Simulation summary

| Formula | Space group | Method | Result |
|---|---|---|---|
| CeMo2O8 | P-3m1 | r2SCAN+rVV10 | n-type DOS effective mass 46 mₑ; effective density of states in the conduction band at 300 K 7.8e+21 cm^-3; energy offset of the second conduction band from the first 0.06 eV; hole mass 3.6 mₑ; mh* (DOS) 11 mₑ; effective density of states for holes at T = 300 K 9.4e+20 cm^-3 |
| CrP4O12 | C2/c | r2SCAN+U | n-type DOS effective mass 8.8 mₑ; effective density of states in the conduction band at 300 K 6.5e+20 cm^-3; separation between the lowest conduction band and the next one of the same spin 0.00 eV; exchange splitting between the conduction band minima of the two spin channels 2.91 eV; hole mass 3.6 mₑ; mh* (DOS) 3.3 mₑ |
| Li3TbDy2S6 | C2/m | r2SCAN | n-type DOS effective mass 1.2 mₑ; effective density of states in the conduction band at 300 K 3.2e+19 cm^-3; energy offset of the second conduction band from the first 0.63 eV; hole mass 0.96 mₑ; mh* (DOS) 2.7 mₑ; effective density of states for holes at T = 300 K 1.1e+20 cm^-3 |
| CsRb2TlCl6 | R-3 | r2SCAN+rVV10 | n-type DOS effective mass 1.2 mₑ; effective density of states in the conduction band at 300 K 3.5e+19 cm^-3; energy offset of the second conduction band from the first 2.82 eV; hole mass 8.9 mₑ; mh* (DOS) 20 mₑ; effective density of states for holes at T = 300 K 2.2e+21 cm^-3 |
| TlPdInF6 | C2 | r2SCAN | n-type DOS effective mass 24 mₑ; effective density of states in the conduction band at 300 K 2.9e+21 cm^-3; energy offset of the second conduction band from the first 1.61 eV; hole mass 35 mₑ; mh* (DOS) 24 mₑ; effective density of states for holes at T = 300 K 2.9e+21 cm^-3 |
| Rb2PbZn2S4 | C2/m | r2SCAN+rVV10 | n-type DOS effective mass 0.79 mₑ; effective density of states in the conduction band at 300 K 1.8e+19 cm^-3; energy offset of the second conduction band from the first 0.64 eV; hole mass 1.2 mₑ; mh* (DOS) 2.4 mₑ; effective density of states for holes at T = 300 K 9.3e+19 cm^-3 |
| V3O4F2 | P1 | r2SCAN+U | n-type DOS effective mass 4.5 mₑ; effective density of states in the conduction band at 300 K 2.4e+20 cm^-3; separation between the lowest conduction band and the next one of the same spin 0.06 eV; exchange splitting between the conduction band minima of the two spin channels 1.35 eV; hole mass 3.5 mₑ; mh* (DOS) 4.2 mₑ |
| Ag5AsSe4 | P1 | r2SCAN+rVV10 | n-type DOS effective mass 0.65 mₑ; effective density of states in the conduction band at 300 K 1.3e+19 cm^-3; energy offset of the second conduction band from the first 0.53 eV; hole mass 0.95 mₑ; mh* (DOS) 1.8 mₑ; effective density of states for holes at T = 300 K 6e+19 cm^-3 |
| SrGa2P2 | P63/mmc | r2SCAN | n-type DOS effective mass 1.2 mₑ; effective density of states in the conduction band at 300 K 3.5e+19 cm^-3; energy offset of the second conduction band from the first 0.00 eV; hole mass 0.18 mₑ; mh* (DOS) 0.22 mₑ; effective density of states for holes at T = 300 K 2.6e+18 cm^-3 |
| K2Cu2ZrTe4 | C222 | r2SCAN+rVV10 | n-type DOS effective mass 0.76 mₑ; effective density of states in the conduction band at 300 K 1.7e+19 cm^-3; energy offset of the second conduction band from the first 0.33 eV; hole mass 0.68 mₑ; mh* (DOS) 0.72 mₑ; effective density of states for holes at T = 300 K 1.5e+19 cm^-3 |
| Ag2Cr2SnS6 | C2/m | r2SCAN | n-type DOS effective mass 4.8 mₑ; effective density of states in the conduction band at 300 K 2.6e+20 cm^-3; separation between the lowest conduction band and the next one of the same spin 0.02 eV; hole mass 1.5 mₑ; mh* (DOS) 1.8 mₑ; effective density of states for holes at T = 300 K 6.2e+19 cm^-3 |
| KSrPuO4 | Cm | r2SCAN | n-type DOS effective mass 18 mₑ; effective density of states in the conduction band at 300 K 1.9e+21 cm^-3; separation between the lowest conduction band and the next one of the same spin 0.19 eV; exchange splitting between the conduction band minima of the two spin channels 0.03 eV; hole mass 5.0 mₑ; mh* (DOS) 4.6 mₑ |
| ordered Rb0.5K0.5Cl | R-3m | r2SCAN+rVV10 | n-type DOS effective mass 0.44 mₑ; effective density of states in the conduction band at 300 K 7.3e+18 cm^-3; energy offset of the second conduction band from the first 2.28 eV; hole mass 3.6 mₑ; mh* (DOS) 7.1 mₑ; effective density of states for holes at T = 300 K 4.8e+20 cm^-3 |
| CsIr(PO4)2 | C2/m | r2SCAN | n-type DOS effective mass 8.1 mₑ; effective density of states in the conduction band at 300 K 5.8e+20 cm^-3; separation between the lowest conduction band and the next one of the same spin 0.23 eV; hole mass 8.8 mₑ; mh* (DOS) 13 mₑ; effective density of states for holes at T = 300 K 1.2e+21 cm^-3 |
| Tl3LaPu2S6 | C2/m | r2SCAN+rVV10 | n-type DOS effective mass 15 mₑ; effective density of states in the conduction band at 300 K 1.4e+21 cm^-3; separation between the lowest conduction band and the next one of the same spin 0.00 eV; mh* (DOS) 20 mₑ; effective density of states for holes at T = 300 K 2.3e+21 cm^-3; ΔE to next VB (same spin) 0.00 eV |
| SrLaCuS3 | Cmcm | r2SCAN | n-type DOS effective mass 0.82 mₑ; effective density of states in the conduction band at 300 K 1.9e+19 cm^-3; energy offset of the second conduction band from the first 0.38 eV; hole mass 2.1 mₑ; mh* (DOS) 2.9 mₑ; effective density of states for holes at T = 300 K 1.2e+20 cm^-3 |
| RbK2US4 | P2/m | r2SCAN+rVV10 | n-type DOS effective mass 16 mₑ; effective density of states in the conduction band at 300 K 1.6e+21 cm^-3; separation between the lowest conduction band and the next one of the same spin 0.00 eV; mh* (DOS) 27 mₑ; effective density of states for holes at T = 300 K 3.5e+21 cm^-3; ΔE to next VB (same spin) 0.12 eV |
| Cu3O3F | P-1 | r2SCAN | n-type DOS effective mass 2.9 mₑ; effective density of states in the conduction band at 300 K 1.2e+20 cm^-3; separation between the lowest conduction band and the next one of the same spin 0.03 eV; hole mass 2.4 mₑ; mh* (DOS) 4.0 mₑ; effective density of states for holes at T = 300 K 2e+20 cm^-3 |
| βII-Li2FeSiO4 | - | r2SCAN+U | n-type DOS effective mass 0.67 mₑ; effective density of states in the conduction band at 300 K 1.4e+19 cm^-3; separation between the lowest conduction band and the next one of the same spin 0.15 eV; hole mass 31 mₑ; mh* (DOS) 23 mₑ; effective density of states for holes at T = 300 K 2.8e+21 cm^-3 |
| Pr2O2(CO3) | Cmcm | r2SCAN | n-type DOS effective mass 1.7 mₑ; effective density of states in the conduction band at 300 K 5.8e+19 cm^-3; energy offset of the second conduction band from the first 0.00 eV; hole mass 1.9 mₑ; mh* (DOS) 3.1 mₑ; effective density of states for holes at T = 300 K 1.4e+20 cm^-3 |
| Nb3SBr3Cl4 | P3m1 | r2SCAN+rVV10 | n-type DOS effective mass 5.6 mₑ; effective density of states in the conduction band at 300 K 3.3e+20 cm^-3; energy offset of the second conduction band from the first 0.66 eV; hole mass 6.9 mₑ; mh* (DOS) 9.9 mₑ; effective density of states for holes at T = 300 K 7.8e+20 cm^-3 |
| Fr2GaCl5 | I4mm | r2SCAN+rVV10 | n-type DOS effective mass 0.65 mₑ; effective density of states in the conduction band at 300 K 1.3e+19 cm^-3; energy offset of the second conduction band from the first 1.54 eV; hole mass 5.8 mₑ; mh* (DOS) 7.0 mₑ; effective density of states for holes at T = 300 K 4.7e+20 cm^-3 |
| Cs2BaSrF6 | P21/c | r2SCAN | n-type DOS effective mass 0.48 mₑ; effective density of states in the conduction band at 300 K 8.4e+18 cm^-3; energy offset of the second conduction band from the first 1.24 eV; hole mass 3.7 mₑ; mh* (DOS) 19 mₑ; effective density of states for holes at T = 300 K 2e+21 cm^-3 |
| BiGaO3 | P4mm | r2SCAN | n-type DOS effective mass 0.37 mₑ; effective density of states in the conduction band at 300 K 5.7e+18 cm^-3; energy offset of the second conduction band from the first 2.78 eV; hole mass 0.78 mₑ; mh* (DOS) 1.6 mₑ; effective density of states for holes at T = 300 K 5.3e+19 cm^-3 |
| Pt3TeS8 | R-3m | r2SCAN+rVV10 | n-type DOS effective mass 0.97 mₑ; effective density of states in the conduction band at 300 K 2.4e+19 cm^-3; energy offset of the second conduction band from the first 0.06 eV; hole mass 3.0 mₑ; mh* (DOS) 11 mₑ; effective density of states for holes at T = 300 K 9.6e+20 cm^-3 |
| CsOsO3N | Pnma | r2SCAN | n-type DOS effective mass 4.8 mₑ; effective density of states in the conduction band at 300 K 2.6e+20 cm^-3; energy offset of the second conduction band from the first 0.00 eV; hole mass 6.1 mₑ; mh* (DOS) 5.5 mₑ; effective density of states for holes at T = 300 K 3.2e+20 cm^-3 |
| TiMoTe3F | P3m1 | r2SCAN+rVV10 | n-type DOS effective mass 3.0 mₑ; effective density of states in the conduction band at 300 K 1.3e+20 cm^-3; separation between the lowest conduction band and the next one of the same spin 0.59 eV; exchange splitting between the conduction band minima of the two spin channels 0.13 eV; hole mass 1.3 mₑ; mh* (DOS) 2.0 mₑ |
| Eu2CuGe4O12 | P-1 | r2SCAN | n-type DOS effective mass 16 mₑ; effective density of states in the conduction band at 300 K 1.6e+21 cm^-3; separation between the lowest conduction band and the next one of the same spin 0.05 eV; exchange splitting between the conduction band minima of the two spin channels 1.50 eV; hole mass 4.3 mₑ; mh* (DOS) 4.6 mₑ |
| La3PrZr4O14 | R-3m | r2SCAN | n-type DOS effective mass 1.1 mₑ; effective density of states in the conduction band at 300 K 2.8e+19 cm^-3; energy offset of the second conduction band from the first 0.54 eV; hole mass 1.8 mₑ; mh* (DOS) 6.1 mₑ; effective density of states for holes at T = 300 K 3.7e+20 cm^-3 |
| RbGa(NH2)4 | P4/n | r2SCAN+rVV10 | n-type DOS effective mass 0.40 mₑ; effective density of states in the conduction band at 300 K 6.4e+18 cm^-3; energy offset of the second conduction band from the first 2.17 eV; hole mass 7.4 mₑ; mh* (DOS) 16 mₑ; effective density of states for holes at T = 300 K 1.6e+21 cm^-3 |
| KNpSnBr6 | P-31c | r2SCAN+rVV10 | n-type DOS effective mass 20 mₑ; effective density of states in the conduction band at 300 K 2.2e+21 cm^-3; separation between the lowest conduction band and the next one of the same spin 0.00 eV; exchange splitting between the conduction band minima of the two spin channels 0.74 eV; mh* (DOS) 13 mₑ; effective density of states for holes at T = 300 K 1.2e+21 cm^-3 |
| KAgB2Br8 | R-3 | r2SCAN+rVV10 | n-type DOS effective mass 0.49 mₑ; effective density of states in the conduction band at 300 K 8.7e+18 cm^-3; energy offset of the second conduction band from the first 1.01 eV; hole mass 2.7 mₑ; mh* (DOS) 6.5 mₑ; effective density of states for holes at T = 300 K 4.2e+20 cm^-3 |